Relaxed structures from a DFT study of the reaction O-H* + O-WF5* → (O)2WF4* + HF (later ligand exchange; following O-H* + WF6 → O-WF5* + HF; the grafted W is bonded to one O of the surface) on α-cristobalite SiO2(101) with 4.9 single silanols per nm²

They can include metastable forms and reference structures, such as a clean host or a free molecule. Learned potentials proposed many of the starting structures, and made any amorphous part.

A slab (F4H14O64Si32W), relaxed in r2SCAN+rVV10 with the first 40 atoms held:
115
Lattice="12.8567 0 0 -2.0524 12.6918 0 0 0 25" pbc="T T F"
H 7.08 2.814 6
H 3.353 5.987 6
H -0.375 9.16 6
H 8.755 12.333 6
H 1.73 0.184 6.474
H 10.859 3.357 6.474
H 7.132 6.53 6.474
H 3.405 9.703 6.474
O 5.86 1.102 7.332
O 2.133 4.275 7.332
O 11.262 7.448 7.332
O 7.535 10.621 7.332
Si 6.589 2.542 7.355
Si 2.862 5.715 7.355
Si -0.866 8.888 7.355
Si 8.264 12.061 7.355
Si 2.254 0.294 7.843
O 9.266 0.518 7.774
Si 11.383 3.467 7.843
O 5.539 3.691 7.774
Si 7.656 6.64 7.843
O 1.812 6.864 7.774
Si 3.929 9.813 7.843
O 10.942 10.037 7.774
O 0 2.816 7.898
O 9.129 5.989 7.898
O 5.402 9.162 7.898
O 1.675 12.335 7.898
Si 5.232 0.017 8.345
O 2.383 1.84 8.29
Si 1.505 3.19 8.345
O 11.512 5.013 8.29
Si 10.634 6.363 8.345
O 7.785 8.186 8.29
Si 6.907 9.536 8.345
O 4.058 11.358 8.29
O 7.806 2.577 8.414
O 4.078 5.75 8.414
O 0.351 8.923 8.414
O 9.48 12.096 8.414
Si 1.647 8.067 8.847
Si 10.775 11.238 8.847
Si 9.104 1.718 8.857
O 10.408 2.671 8.866
Si 5.377 4.898 8.863
O 6.684 5.844 8.863
O 2.956 9.017 8.866
O -0.774 12.188 8.864
O 5.278 0.618 9.846
O 1.507 3.817 9.833
O 10.673 6.98 9.83
O 7.006 10.161 9.823
O 1.424 7.504 10.342
O 10.531 10.655 10.329
O 8.891 1.152 10.358
O 5.165 4.417 10.396
O 5.54 8.441 11.167
Si 6.323 9.862 11.238
O 1.676 11.701 11.23
Si 4.603 0.368 11.288
O 0.092 2.156 11.292
Si 0.87 3.577 11.298
O 9.24 5.296 11.27
Si 10.025 6.715 11.278
O 5.265 11.052 11.51
O 3.666 1.623 11.643
O 8.993 7.919 11.589
O -0.134 4.787 11.661
Si 9.381 1.313 11.896
Si 5.647 4.576 11.939
Si 1.91 7.718 11.867
Si 11.041 10.846 11.851
O 3.394 7.099 12.043
O -0.355 10.18 12.005
O 10.859 0.71 12.082
O 7.121 3.962 12.108
O -1.667 12.404 12.237
O 9.434 2.859 12.346
Si 4.914 7.505 12.325
O 2.048 9.283 12.257
Si 1.156 10.63 12.331
O 5.753 0.249 12.435
Si 12.4 1.087 12.389
O 2.06 3.582 12.39
Si 8.676 4.281 12.41
O 5.739 6.13 12.435
O 11.173 6.745 12.406
O 7.424 9.85 12.418
Si 5.063 12.127 12.693
O 8.355 0.449 12.823
Si 3.374 2.735 12.787
Si -0.348 5.919 12.812
O 0.907 6.939 12.847
Si 8.784 9.02 12.753
O 10.004 10.076 12.821
O 4.622 3.761 12.881
O 5.009 8.443 13.692
O 1.308 11.364 13.776
O 12.51 1.698 13.881
O 8.967 4.895 13.882
O 4.912 11.186 14.046
H 8.774 5.824 14.058
O 8.633 8.162 14.122
H 0.524 1.917 14.23
O 3.043 2.004 14.196
H 3.338 1.094 14.309
O -0.477 5.288 14.288
H 11.576 4.802 14.497
H 1.606 10.813 14.508
H 8.251 8.601 14.889
F 3.01 9.549 15.058
W 4.874 9.655 15.101
F 6.721 9.749 15.357
F 4.891 8.215 16.271
F 4.663 10.719 16.602

A slab (F4H14O64Si32W), relaxed in r2SCAN+rVV10 with the first 40 atoms held:
115
Lattice="12.8567 0 0 -2.0524 12.6918 0 0 0 25" pbc="T T F"
H 7.08 2.814 6
H 3.353 5.987 6
H -0.375 9.16 6
H 8.755 12.333 6
H 1.73 0.184 6.474
H 10.859 3.357 6.474
H 7.132 6.53 6.474
H 3.405 9.703 6.474
O 5.86 1.102 7.332
O 2.133 4.275 7.332
O 11.262 7.448 7.332
O 7.535 10.621 7.332
Si 6.589 2.542 7.355
Si 2.862 5.715 7.355
Si -0.866 8.888 7.355
Si 8.264 12.061 7.355
Si 2.254 0.294 7.843
O 9.266 0.518 7.774
Si 11.383 3.467 7.843
O 5.539 3.691 7.774
Si 7.656 6.64 7.843
O 1.812 6.864 7.774
Si 3.929 9.813 7.843
O 10.942 10.037 7.774
O 0 2.816 7.898
O 9.129 5.989 7.898
O 5.402 9.162 7.898
O 1.675 12.335 7.898
Si 5.232 0.017 8.345
O 2.383 1.84 8.29
Si 1.505 3.19 8.345
O 11.512 5.013 8.29
Si 10.634 6.363 8.345
O 7.785 8.186 8.29
Si 6.907 9.536 8.345
O 4.058 11.358 8.29
O 7.806 2.577 8.414
O 4.078 5.75 8.414
O 0.351 8.923 8.414
O 9.48 12.096 8.414
Si 10.775 11.238 8.847
Si 9.105 1.718 8.857
O 10.408 2.672 8.865
Si 5.378 4.898 8.865
O 6.685 5.844 8.863
Si 1.646 8.065 8.851
O 2.954 9.015 8.866
O -0.774 12.189 8.864
O 5.265 0.618 9.846
O 1.528 3.823 9.828
O 10.661 6.995 9.823
O 6.994 10.15 9.828
O 1.413 7.5 10.346
O 10.525 10.666 10.33
O 8.907 1.154 10.362
O 5.178 4.421 10.402
O 0.075 2.145 11.234
O 9.226 5.297 11.231
O 5.478 8.471 11.177
Si 6.301 9.871 11.246
O 1.666 11.697 11.241
Si 4.588 0.369 11.288
Si 0.858 3.564 11.269
Si 9.983 6.732 11.258
O 5.271 11.09 11.503
O 3.644 1.627 11.633
O -0.16 4.769 11.611
O 8.948 7.927 11.575
Si 9.37 1.336 11.906
Si 1.871 7.708 11.883
Si 11.013 10.85 11.859
Si 5.625 4.605 11.954
O -0.381 10.194 12.021
O 10.854 0.759 12.142
O 3.354 7.1 12.083
O 7.102 4.011 12.175
O 9.422 2.891 12.33
Si 4.872 7.535 12.35
O 1.997 9.27 12.277
Si 1.132 10.635 12.347
O -1.687 12.411 12.252
O 5.739 0.273 12.432
Si 12.409 1.108 12.376
O 2.018 3.573 12.394
Si 8.665 4.314 12.401
O 5.702 6.159 12.438
O 11.139 6.759 12.385
O 7.394 9.837 12.43
Si 5.05 12.149 12.698
O 8.335 0.486 12.829
Si 3.35 2.739 12.775
Si -0.408 5.892 12.755
O 0.857 6.899 12.843
Si 8.758 9.013 12.774
O 9.966 10.087 12.814
O 4.587 3.775 12.874
O 4.987 8.464 13.712
O -0.215 1.794 13.835
O 8.9 5.042 13.839
O 1.289 11.368 13.79
O 4.884 11.214 14.041
H 0.68 1.731 14.195
O 3.002 2.003 14.182
H 9.802 5.031 14.189
O -0.764 5.172 14.169
H 8.586 7.3 14.203
O 8.656 8.261 14.192
H 3.375 1.127 14.333
H -0.392 4.3 14.341
H 1.659 10.827 14.498
F 2.981 9.582 15.04
W 4.86 9.688 15.12
F 6.668 9.827 15.395
F 4.839 8.255 16.294
F 4.575 10.767 16.6

A slab (F4H14O64Si32W), relaxed in r2SCAN+rVV10 with the first 40 atoms held:
115
Lattice="12.8567 0 0 -2.0524 12.6918 0 0 0 25" pbc="T T F"
H 7.08 2.814 6
H 3.353 5.987 6
H -0.375 9.16 6
H 8.755 12.333 6
H 1.73 0.184 6.474
H 10.859 3.357 6.474
H 7.132 6.53 6.474
H 3.405 9.703 6.474
O 5.86 1.102 7.332
O 2.133 4.275 7.332
O 11.262 7.448 7.332
O 7.535 10.621 7.332
Si 6.589 2.542 7.355
Si 2.862 5.715 7.355
Si -0.866 8.888 7.355
Si 8.264 12.061 7.355
Si 2.254 0.294 7.843
O 9.266 0.518 7.774
Si 11.383 3.467 7.843
O 5.539 3.691 7.774
Si 7.656 6.64 7.843
O 1.812 6.864 7.774
Si 3.929 9.813 7.843
O 10.942 10.037 7.774
O 0 2.816 7.898
O 9.129 5.989 7.898
O 5.402 9.162 7.898
O 1.675 12.335 7.898
Si 5.232 0.017 8.345
O 2.383 1.84 8.29
Si 1.505 3.19 8.345
O 11.512 5.013 8.29
Si 10.634 6.363 8.345
O 7.785 8.186 8.29
Si 6.907 9.536 8.345
O 4.058 11.358 8.29
O 7.806 2.577 8.414
O 4.078 5.75 8.414
O 0.351 8.923 8.414
O 9.48 12.096 8.414
Si 10.776 11.24 8.844
Si 9.105 1.716 8.856
O 10.407 2.673 8.865
Si 5.376 4.897 8.865
O 6.684 5.844 8.863
Si 1.647 8.066 8.85
O 2.955 9.016 8.866
O -0.773 12.19 8.863
O 5.275 0.621 9.845
O 1.533 3.832 9.823
O 10.642 6.973 9.837
O 7 10.159 9.823
O 8.912 1.125 10.35
O 1.419 7.506 10.348
O 10.535 10.669 10.328
O 5.162 4.414 10.396
O 0.06 2.17 11.217
O 5.529 8.455 11.182
Si 6.314 9.876 11.241
O 1.685 11.696 11.235
Si 4.6 0.371 11.287
Si 0.86 3.578 11.263
O 9.226 5.329 11.337
Si 10.003 6.749 11.302
O 5.253 11.071 11.497
O 3.65 1.621 11.634
O -0.144 4.789 11.613
O 9.006 7.977 11.62
Si 11.04 10.881 11.847
Si 9.383 1.32 11.889
Si 5.631 4.578 11.945
Si 1.895 7.713 11.878
O -0.364 10.201 12.014
O 10.868 0.739 12.127
O 7.097 3.95 12.126
O 3.382 7.109 12.06
O -1.643 12.445 12.218
O 9.432 2.875 12.287
Si 4.906 7.512 12.337
O 2.019 9.276 12.278
Si 1.15 10.637 12.341
O 5.75 0.27 12.435
Si 12.417 1.122 12.356
O 2.02 3.566 12.388
Si 8.645 4.281 12.439
O 5.719 6.132 12.431
O 11.182 6.78 12.406
O 7.408 9.887 12.424
Si 5.059 12.141 12.686
O 8.354 0.461 12.818
Si 3.349 2.733 12.774
Si -0.372 5.901 12.774
Si 8.78 9.081 12.783
O 9.986 10.159 12.823
O 4.587 3.766 12.875
O 0.895 6.909 12.851
O 5.002 8.45 13.706
O -0.214 1.801 13.819
O 1.304 11.378 13.782
O 8.764 4.864 13.935
O 4.897 11.196 14.035
H 0.685 1.759 14.171
O 2.995 1.993 14.178
O -0.673 5.186 14.196
O 8.665 8.286 14.176
H 3.362 1.114 14.323
H -0.437 4.258 14.302
H 9.595 5.232 14.25
H 1.616 10.829 14.51
H 8.246 8.716 14.925
F 2.985 9.556 15.04
W 4.851 9.672 15.103
F 6.688 9.792 15.391
F 4.859 8.247 16.289
F 4.598 10.753 16.588

A slab (F4H14O64Si32W), relaxed in r2SCAN+rVV10 with the first 40 atoms held:
115
Lattice="12.8567 0 0 -2.0524 12.6918 0 0 0 25" pbc="T T F"
H 7.08 2.814 6
H 3.353 5.987 6
H -0.375 9.16 6
H 8.755 12.333 6
H 1.73 0.184 6.474
H 10.859 3.357 6.474
H 7.132 6.53 6.474
H 3.405 9.703 6.474
O 5.86 1.102 7.332
O 2.133 4.275 7.332
O 11.262 7.448 7.332
O 7.535 10.621 7.332
Si 6.589 2.542 7.355
Si 2.862 5.715 7.355
Si -0.866 8.888 7.355
Si 8.264 12.061 7.355
Si 2.254 0.294 7.843
O 9.266 0.518 7.774
Si 11.383 3.467 7.843
O 5.539 3.691 7.774
Si 7.656 6.64 7.843
O 1.812 6.864 7.774
Si 3.929 9.813 7.843
O 10.942 10.037 7.774
O 0 2.816 7.898
O 9.129 5.989 7.898
O 5.402 9.162 7.898
O 1.675 12.335 7.898
Si 5.232 0.017 8.345
O 2.383 1.84 8.29
Si 1.505 3.19 8.345
O 11.512 5.013 8.29
Si 10.634 6.363 8.345
O 7.785 8.186 8.29
Si 6.907 9.536 8.345
O 4.058 11.358 8.29
O 7.806 2.577 8.414
O 4.078 5.75 8.414
O 0.351 8.923 8.414
O 9.48 12.096 8.414
Si 1.647 8.066 8.85
Si 10.776 11.24 8.843
Si 9.105 1.716 8.856
O 10.406 2.673 8.865
Si 5.376 4.897 8.865
O 6.684 5.844 8.863
O 2.955 9.016 8.866
O -0.774 12.19 8.863
O 5.274 0.622 9.845
O 1.53 3.83 9.825
O 10.642 6.975 9.836
O 7.003 10.161 9.822
O 8.913 1.124 10.35
O 1.422 7.505 10.347
O 10.535 10.663 10.325
O 5.164 4.414 10.396
O 0.058 2.178 11.231
O 5.531 8.459 11.18
Si 6.316 9.88 11.24
O 1.681 11.703 11.237
Si 4.601 0.375 11.288
Si 0.861 3.584 11.269
O 9.235 5.33 11.341
Si 10.005 6.754 11.301
O 5.256 11.075 11.495
O 3.656 1.629 11.638
O -0.136 4.8 11.621
O 9.004 7.979 11.619
Si 11.044 10.878 11.842
Si 9.387 1.319 11.889
Si 5.638 4.581 11.943
Si 1.901 7.717 11.876
O -0.361 10.197 12.009
O 10.871 0.735 12.127
O 7.104 3.954 12.123
O 3.387 7.11 12.059
O -1.637 12.444 12.203
O 9.439 2.874 12.285
Si 4.91 7.515 12.334
O 2.029 9.281 12.268
Si 1.152 10.638 12.339
O 5.751 0.271 12.436
Si 12.42 1.116 12.359
O 2.025 3.573 12.391
Si 8.653 4.28 12.439
O 5.727 6.136 12.426
O 11.186 6.796 12.401
O 7.409 9.891 12.425
Si 5.061 12.142 12.685
O 8.356 0.463 12.819
Si 3.355 2.742 12.777
Si -0.37 5.917 12.776
Si 8.782 9.084 12.783
O 9.989 10.16 12.821
O 4.594 3.774 12.877
O 0.902 6.919 12.854
O 5.006 8.45 13.705
O -0.21 1.772 13.831
O 1.303 11.369 13.784
O 8.772 4.86 13.937
O 4.9 11.196 14.033
H 0.69 1.724 14.182
O 2.999 2.01 14.185
O -0.694 5.215 14.199
O 8.667 8.292 14.178
H 9.615 5.19 14.262
H 3.397 1.15 14.356
H -0.37 4.324 14.36
H 1.625 10.817 14.505
H 8.233 8.719 14.921
F 2.986 9.553 15.036
W 4.852 9.673 15.101
F 6.688 9.792 15.393
F 4.858 8.248 16.288
F 4.594 10.754 16.584

A slab (F4H14O64Si32W), relaxed in r2SCAN+rVV10 with the first 40 atoms held:
115
Lattice="12.8567 0 0 -2.0524 12.6918 0 0 0 25" pbc="T T F"
H 7.08 2.814 6
H 3.353 5.987 6
H -0.375 9.16 6
H 8.755 12.333 6
H 1.73 0.184 6.474
H 10.859 3.357 6.474
H 7.132 6.53 6.474
H 3.405 9.703 6.474
O 5.86 1.102 7.332
O 2.133 4.275 7.332
O 11.262 7.448 7.332
O 7.535 10.621 7.332
Si 6.589 2.542 7.355
Si 2.862 5.715 7.355
Si -0.866 8.888 7.355
Si 8.264 12.061 7.355
Si 2.254 0.294 7.843
O 9.266 0.518 7.774
Si 11.383 3.467 7.843
O 5.539 3.691 7.774
Si 7.656 6.64 7.843
O 1.812 6.864 7.774
Si 3.929 9.813 7.843
O 10.942 10.037 7.774
O 0 2.816 7.898
O 9.129 5.989 7.898
O 5.402 9.162 7.898
O 1.675 12.335 7.898
Si 5.232 0.017 8.345
O 2.383 1.84 8.29
Si 1.505 3.19 8.345
O 11.512 5.013 8.29
Si 10.634 6.363 8.345
O 7.785 8.186 8.29
Si 6.907 9.536 8.345
O 4.058 11.358 8.29
O 7.806 2.577 8.414
O 4.078 5.75 8.414
O 0.351 8.923 8.414
O 9.48 12.096 8.414
Si 5.378 4.889 8.847
Si 1.653 8.063 8.846
Si 9.102 1.718 8.854
O 10.409 2.669 8.866
O 6.678 5.848 8.863
O 2.948 9.027 8.864
Si 10.786 11.238 8.855
O -0.776 12.202 8.862
O 5.221 0.711 9.796
O 1.515 3.829 9.826
O 10.636 7.008 9.825
O 6.903 10.193 9.82
O 5.187 4.272 10.324
O 1.488 7.45 10.33
O 8.898 1.138 10.353
O 10.673 10.657 10.362
Si 4.578 0.542 11.256
Si 0.874 3.67 11.292
O 9.249 5.383 11.335
Si 10.003 6.815 11.298
O 5.483 8.574 11.311
Si 6.285 9.975 11.294
O 1.747 11.809 11.289
O 0.066 2.266 11.353
O 3.568 1.74 11.615
O -0.115 4.905 11.6
O 8.995 8.032 11.627
O 5.253 11.18 11.646
Si 5.723 4.523 11.832
Si 2.003 7.704 11.844
Si 9.409 1.36 11.875
Si -1.726 10.909 11.899
O 7.179 3.869 12.044
O 10.872 0.707 12.082
O 5.88 6.102 12.103
O 3.461 7.08 12.114
O 2.134 9.298 12.098
O 9.562 2.921 12.234
O -0.242 10.34 12.232
O -1.634 12.488 12.225
O 5.802 0.579 12.308
Si 1.327 10.661 12.338
Si 12.398 1.14 12.379
O 2.048 3.715 12.4
Si 8.698 4.284 12.396
O 11.196 6.875 12.389
Si 5.021 7.434 12.37
O 7.478 10.023 12.375
Si 5.011 12.361 12.715
Si 3.377 2.866 12.78
O 4.669 3.827 12.838
Si -0.342 6.023 12.757
O 0.94 7.011 12.84
Si 8.793 9.162 12.784
O 10.079 10.146 12.847
O 8.374 0.592 12.87
O 1.841 11.211 13.811
O -0.239 1.776 13.87
O 8.773 4.852 13.906
O 5.377 7.894 13.88
O 4.528 11.671 14.132
O 3.185 2.196 14.236
O -0.675 5.334 14.187
O 8.61 8.517 14.249
H 9.623 5.138 14.256
H 7.749 8.127 14.442
H 4.722 8.396 14.382
H 2.296 1.903 14.456
H -0.089 4.647 14.515
H 12.2 1.324 14.608
F 3.327 9.365 14.893
W 3.074 11.213 15.211
F 4.87 0.279 15.671
F 1.694 10.786 16.377
F 4.239 10.958 16.627
